Computed values

With WC, we obtain for a Ni(Si)⁰ center in fluorite-type nickel disilicide (24-atom simulation cell) a density of states within about 0.4 eV of the Fermi level of 0.302 states/eV per atom.

Calculations on a Se(Br) center (3-fold site) in Br2CdP2Y2 (space group R3m, #160) (Se doping level: 12.5%) with DFT (PBE) (remark: doubtful: the moment doesn't fit the electron count, so bands are partly filled on this k-mesh) yield a net spin moment of the cell of 0.728 μB and a largest spin moment on one atom of 0.076 μB.

With CHGNet 0.3.0 (machine-learned potential), we obtain for the (001) surface of CrF2 (space group P21/c) (9.4 Å film) a surface energy of 0.53 J/m².

With r2SCAN+rVV10, we obtain for a Pb(Ca) center in calcium bismuth niobium oxide (Ca2BiNbO6) (space group Amm2, #38) (1 of 8 replaced) (remark: doubtful: it includes the strain energy of another functional's geometry) a substitution energy of 4.10 eV.

Calculations on a (001) slab of tungsten palladium silicide (WPdSi) (space group Pnma, #62) (11.2 Å thin film) with DFT (PBE) yield a density of states within about 0.2 eV of the Fermi level of 0.544 states/eV per atom.

With DFT (PBE), we obtain for spinel magnesium cobaltite a volume of 9.7 Å³ per atom.

With MACE-MPA-0 (machine-learned potential), we obtain for a P(Se) center in a sheet of SSeSi (1 of 12 replaced) a substitution energy of 0.97 eV.

With HSE06@PBE, we obtain for tetragonal zirconia a calculated smallest direct gap of 6.205 eV. As measured, ZrO2 (tetragonal, P42/nmc) has a smallest direct gap of 5.87 eV (film, nanostructure, 5 nm layers in Al2O3 nanolaminate, Al2O3 absorption subtracted, optical transmission and reflection).

Calculations on a neutral Hg vacancy in Pt2HgSe3 (space group P-3m1) (36-atom cell) with DFT (r2SCAN) yield a density of states within about 0.4 eV of the Fermi level of 0.174 states/eV per atom.

Calculations on ZrTi3O8 (space group C222) with DFT (PBEsol) (remark: doubtful: it includes the strain energy of another functional's geometry) yield a formation energy of -3.18 eV per atom.

Calculations on CaF2HfO2 (11-20) (space group R3m, #160) (5.5 Å thin film) with DFT (PBE) yield an electron affinity of 2.55 eV.

With DFT (PBE), we obtain for O4SiSn (110) (space group I4_1/amd, #141) (7.0 Å thin film) an ionization potential of 7.85 eV.

With PET-OMat-S (machine-learned potential), we obtain for Ge2HfSi2Ti (110) (space group F222, #22) (10.7 Å thin film) a surface energy of 1.74 J/m².

Calculations on a (110) slab of titanium vanadium germanide (TiVGe4) (space group F222, #22) (6.4 Å thin film) with DFT (PBEsol) yield a density of states within about 0.2 eV of the Fermi level of 0.601 states/eV per atom.

Calculations on the (11-20) surface of Au3AgIn (space group P3m1) (6.9 Å film) with DFT (PBE) yield a work function of 4.59 eV.

With Stillinger-Weber (force field), we obtain for CdZn3S4 (space group P3m1) a volume of 21.0 Å³ per atom.

With DFT (PBE), we obtain for a (11-20) slab of SiC (silicon carbide) (space group R-3m, #166) (7.7 Å thin film) a work function of 4.83 eV. As measured, SiC (4H, P63mc) has a work function of 4.5 eV.

Calculations on an As(Se) center in rock-salt lead selenide (space group Fm-3m, #225) (1 of 16 replaced) with DFT (PBE) yield a lattice constant a of 6.203 Å, a mean distance from the doped site to its 6 nearest neighbours of 3.038 Å and a change in volume per atom of -0.736 %.

Calculations on hexagonal diamond tin with PET-OMAD-S (machine-learned potential) yield a highest zone-centre vibration of the computed cell of 180.9 cm⁻¹.

Calculations on intermetallic RuCuAl4 (11-20) (space group R-3m, #166) (4.1 Å thin film) with DFT (PBEsol) yield a surface energy of 1.53 J/m².

With RPBE+D3, we obtain for a sheet of InGaS2 (space group P63mc) (2 layers) (remark: doubtful) an ionization potential of 6.28 eV.

Calculations on NaLiTa2O6 (space group R3) with HSE06@PBE yield a calculated band gap of 5.20 eV.

With DFT (PBEsol), we obtain for an Ag(Sn) center in Cd2S2SeSn (space group I4mm, #107) (1 of 5 replaced) a substitution energy of 0.46 eV.

With DFT (PBEsol), we obtain for In6PSb5 (10-10) (space group P-3m1, #164) (3.7 Å thin film) (remark: doubtful: it includes the strain energy of another functional's geometry) a surface energy of 0.49 J/m².